When Al8 Co4 Y1 [No. 139] is calculated with DFT-r2SCAN, the lead of the best altermagnetic order over the best other is -6.5 meV per magnetic atom.

We ran r²SCAN+U on O5 Ti3 [No. 14] and found that its lead of the best altermagnetic order over the best other is -5.9 meV per magnetic atom.

When Fe3Ir4Ga [P42/mmc] is calculated with DFT-r2SCAN, the lead of the best altermagnetic order over the best other is 38.6 meV per magnetic atom, the mean altermagnetic splitting is 0.065 eV, the largest altermagnetic splitting is 0.61 eV and the spin polarisation of a current along its best direction is 80 %.

When Fe1 O5 P1 Zn1 [No. 15] is calculated with r²SCAN+U, the lead of the best altermagnetic order over the best other is -3.3 meV per magnetic atom.

When F1 K1 Mn1 Mo1 O4 [No. 15] is calculated with DFT-r2SCAN, the lead of the best altermagnetic order over the best other is -1.4 meV per magnetic atom.

When Ca1 Fe1 Hf1 Mn1 O6 [No. 4] is calculated with DFT-r2SCAN, the lead of the best altermagnetic order over the best other is -19.7 meV per magnetic atom.

We ran DFT-r2SCAN on Fe2 Ta1 [No. 227] and found that its lead of the best altermagnetic order over the best other is -217.8 meV per magnetic atom.

We ran r²SCAN+U on Mo8 O21 [No. 7] and found that its lead of the best altermagnetic order over the best other is -4.1 meV per magnetic atom.

We ran DFT-r2SCAN on Er1 Fe4 Si2 [No. 58] and found that its lead of the best altermagnetic order over the best other is -27.8 meV per magnetic atom.

When AlReO4 [I41md] is calculated with DFT-r2SCAN, the lead of the best altermagnetic order over the best other is -86.3 meV per magnetic atom.

We ran r²SCAN+U on O4 Ti1 V1 [No. 20] and found that its lead of the best altermagnetic order over the best other is -19.9 meV per magnetic atom.

When TaV2O6 [Pc] is calculated with r²SCAN+U, the lead of the best altermagnetic order over the best other is -6.3 meV per magnetic atom.

We ran DFT-r2SCAN on O4 Tc1 V1 [No. 109] and found that its lead of the best altermagnetic order over the best other is -13.9 meV per magnetic atom.

We ran DFT-r2SCAN on C1 Mn2 Si2 Tm1 [No. 123] and found that its lead of the best altermagnetic order over the best other is -121.4 meV per magnetic atom.

We ran DFT-r2SCAN on B1 Mn2 Pd6 [No. 123] and found that its lead of the best altermagnetic order over the best other is -40.8 meV per magnetic atom.

We ran r²SCAN+U on Cl2 Cu2 O1 [No. 70] and found that its lead of the best altermagnetic order over the best other is 0.0 meV per magnetic atom.

We ran r²SCAN+U on Nb1 O5 Si1 V1 [No. 15] and found that its lead of the best altermagnetic order over the best other is -9.8 meV per magnetic atom.

When Fe1 Ge1 H1 O4 [No. 9] is calculated with DFT-r2SCAN, the lead of the best altermagnetic order over the best other is -2.1 meV per magnetic atom.